## vapor-phase TiCl(OH) splitting into neutral TiCl and OH fragments
ωB97M-V//ωB97X-D3(BJ) results
remark: not checked against measurements
D_0: 5.23 eV

## amorphous multicomponent oxide with In, Ga and Zn cations in a mole ratio of 3:1:2, Ga atom (neighbours O at 1.87, 1.88, 1.91 and 2.08 Å; H at 1.77 Å; nearest metal In at 3.11 Å; 1.77 Å from the defect) at interstitial H (charge -1; as H on metal; nearest metals Ga at 1.8 Å, In at 1.8 Å, Zn at 2.9 Å, In at 3.0 Å and In at 3.3 Å)
LAK ΔSCF on r2SCAN geometries results
remark: not checked against measurements; a learned potential made the glass; usually not the lowest form at this charge; without the cell's charged background, about 0.2 eV higher per unit of positive charge
ΔE_B(Ga 2p) with respect to the pristine-film Ga average: 0.20 eV

## amorphous multicomponent oxide with In, Ga and Zn cations in a mole ratio of 2:1:1, O atom (bonded to 3 In and 1 Zn at 2.08 to 2.45 Å), defect-free, melt-quenched sample 6
HSE06 on r2SCAN geometries results
remark: such values missed their lab check; a learned potential made the glass
¹⁷O NMR quadrupolar coupling parameter C_Q: 4.63 MHz

## H interstitial defect in amorphous In2O3, simulation cell of 180 atoms, sample ID 2
DD-PBE0 results
remark: a learned potential made the glass; not checked against measurements
(+1/-1) transition level below the conduction band minimum (most stable site for each charge state, hydride only for charge -1): -1.19 eV
depth of the thermodynamic transition level ε(+1/-1) below the CBM, using the most stable site for each charge: -0.93 eV

## gas-phase ligand-exchange TS for WOCl4 + SiH(CH3)3 → WH(O)Cl3 + SiCl(CH3)3, S = 0 pathway
ωB97X-D3(BJ) results
forming Si–Cl bond length: 2.54 Å
Mayer bond order of the developing silicon–chlorine bond: 0.46

## hydroxylated m-ZrO2(-111) with 4.5 bridging OH/nm², reaction O-H* + Ru(tmm)(CO)3 → O-Ru(CO)3(tmm·H)* (Ru(tmm)(CO)3 = tricarbonyl(trimethylenemethane)ruthenium) at a full inhibitor layer of acetylacetone (enol) (bound by Hacac + OH* → C5H7O2* + H2O; 3.0 per nm²), 1.33 nm² periodic slab, gas held at 10 Pa
transition-state theory on optB88-vdW//r2SCAN+rVV10 results
remark: not checked against measurements; from a constrained structure, not a true saddle; the final products' energy is unknown; with estimated vibrations
log10 of the net turnover frequency in s⁻¹ at 150 °C, neglecting competing reactions: -34.7
log10 of the net turnover frequency in s⁻¹ at 250 °C, neglecting competing reactions: -28.2
log10 of the net turnover frequency in s⁻¹ at 350 °C, neglecting competing reactions: -23.7

## zinc blende SiC, Mn incorporated on the C sublattice, q = +2, spin moment 3 μB, Mn relaxed off-site into an interstitial-vacancy-like configuration, without phonon-carrier scattering
r2SCAN + T-matrix and Boltzmann transport results
remark: this method missed its lab check on dopants that give free carriers; the defect's scattering is probably a little low; leaves out scattering by the defect's spin or reorientation; may not be converged in the phonon mesh
threshold defect concentration (10% decrease in lattice thermal conductivity κ_lat, 300 K): 2.1e+18 per cm³
threshold defect concentration (50% decrease in lattice thermal conductivity κ_lat, 300 K): 3.7e+19 per cm³

## free pair of neutral carbon and mercury atoms, lowest state found, E(AB) − E(A) − E(B)
scalar-relativistic Hartree-Fock results
remark: not checked against measurements
E_int at R = 1.1 Å: 36.18 eV
E_int at R = 1.2 Å: 23.44 eV
E_int at R = 1.3 Å: 15.26 eV
E_int at R = 1.4 Å: 9.941 eV
E_int at R = 1.5 Å: 6.441 eV
E_int at R = 1.6 Å: 4.010 eV

## electron-impact cracking of AlCl(OH2) gas to Al(OH2)⁺ + Cl + 2e⁻
B2GP-PLYP-D3(BJ)//ωB97X-D3(BJ) results
remark: not checked against measurements
thermochemical onset at 0 K: 10.14 eV

## As_S in free-standing monolayer 2H-MoS2
r2SCAN+rVV10 results
favoured charge state q for E_F in the middle of the gap: -1 e

## an isolated pair of neutral Al and Pt atoms, lowest electronic state found, relative to the separate atoms
scalar-relativistic CCSD(T) results
remark: not checked against measurements
E_int at R = 0.6 Å: 815.5 eV
E_int at R = 0.7 Å: 481.9 eV
E_int at R = 0.8 Å: 296.8 eV

## bare Au(100) surface, cell area 1.34 nm²
rev-vdW-DF2//r2SCAN+rVV10 results
work function: 5.31 eV